Computed values

According to r2SCAN meta-GGA, Rb2Fe3Si2O9 in P-3m1 (remark: the magnetic order is undecided) has a max. atomic moment of 3.64 μ_B and an energetic preference for ferromagnetism over the lowest-lying alternative ordering of -55 meV per magnetic atom.
According to r2SCANh, CuBS2 in Pna21 has a formation energy of -0.48 eV/atom.
At the r2SCAN meta-GGA level, NaBaIrH6 in F-43m shows a V/N of 13.1 Å³ per atom.
According to r2SCAN meta-GGA, CsKRuO4 in P-3m1 has a theoretical minimum direct energy gap of 1.32 eV.